CaZn2 (Imma) by r2SCAN meta-GGA => magnetization M 0.00 μ_B/atom
Hg5TeSe4 (I-4) by r2SCAN meta-GGA => magnetization M 0.00 μ_B/atom